First-principles data

We ran MACE-MPA-0+D3(BJ) (machine-learned potential) on monoclinic Al2N4ScY (No. 12) (-1.2% equibiaxial strain in (010)) and found that its strain energy Es is 4.418 meV/atom and its avg. in-plane stress (+ = tension) is -5.761 GPa.
When tetragonal Cd2CuGaSe4 (No. 82) (-1.2% equibiaxial strain in (110)) is calculated with r2SCAN meta-GGA, the strain energy Es is 2.153 meV/atom and the avg. in-plane stress (+ = tension) is -1.154 GPa.
We ran GFN1-xTB (tight binding) on tetragonal AsB2N (No. 115) ([001] axis strained uniaxially by -0.8%) and found that its strain energy Es is 0.648 meV/atom and its uniaxial normal stress (compression negative) is -2.710 GPa.
When InGaPAs (P3m1) (+1.6% biaxial strain in the (10-10) plane) is calculated with GFN1-xTB (tight binding), the strain energy Es is 4.635 meV/atom and the avg. in-plane stress (+ = tension) is 1.889 GPa.
When rhombohedral Hg4Se2Te5Zn3 (No. 160) (+2.4% equibiaxial strain in (11-20)) is calculated with HSE06 hybrid DFT, the strain energy Es is 9.182 meV/atom and the avg. in-plane stress (+ = tension) is 1.906 GPa.
We ran optB88-vdW on Hf2SnS2Se4 (P3m1) (-3% biaxial strain in the (0001) plane) and found that its strain energy Es is 21.78 meV/atom and its avg. in-plane stress (+ = tension) is -4.901 GPa.
We ran SevenNet-0 (machine-learned potential) on orthorhombic Al2BiLaO6 (No. 44) ([100] axis strained uniaxially by -1.5%) and found that its strain energy Es is 1.927 meV/atom and its uniaxial normal stress (compression negative) is -3.698 GPa.
We ran PET-OMat-S (machine-learned potential) on tetragonal ordered Mg0.2Cd0.8Te (No. 119) ((001)-plane biaxial strain: -3%, cell clamped out of plane) and found that its strain energy Es is 16.17 meV/atom and its avg. in-plane stress (+ = tension) is -2.560 GPa.
We ran WC on trigonal GeSi2 (No. 156) ([0001] axis strained uniaxially by +2.4%) and found that its strain energy Es is 6.099 meV/atom and its uniaxial normal stress (compression negative) is 3.886 GPa.
When HgZn4Te5 (I-4m2) (+1.2% shear strain between [100] and [001]) is calculated with r2SCAN meta-GGA, the strain energy Es is 0.396 meV/atom and the σ_shear is 0.355 GPa.
When trigonal B2NP (No. 156) ((10-10)-plane biaxial strain: +3%, cell clamped out of plane) is calculated with N12, the strain energy Es is 26.85 meV/atom and the avg. in-plane stress (+ = tension) is 16.14 GPa.
We ran EDIP (force field) on open-framework Si (Si24) (+0.5% equibiaxial strain in (010)) and found that its strain energy Es is 0.411 meV/atom and its avg. in-plane stress (+ = tension) is 0.577 GPa.
We ran GGA-PBEsol on cubic AlN (No. 225) (-1.5% equibiaxial strain in (111)) and found that its strain energy Es is 8.809 meV/atom and its avg. in-plane stress (+ = tension) is -11.56 GPa.
We ran SevenNet-l3i5 (machine-learned potential) on monoclinic Ba2O6PbPt2Sr (No. 8) (+0.8% equibiaxial strain in (010)) and found that its strain energy Es is 1.024 meV/atom and its avg. in-plane stress (+ = tension) is 1.205 GPa.
We ran GGA-PBEsol on rhombohedral CoLa2NiO6 (No. 148) ([11-20]–[1-100] shear strain: +1.2%) (remark: doubtful) and found that its strain energy Es is 0.269 meV/atom and its σ_shear is 0.696 GPa.
When w-BN (P63mc) (-1% biaxial strain in the (11-20) plane) is calculated with r2SCAN meta-GGA, the strain energy Es is 4.255 meV/atom and the avg. in-plane stress (+ = tension) is -11.03 GPa.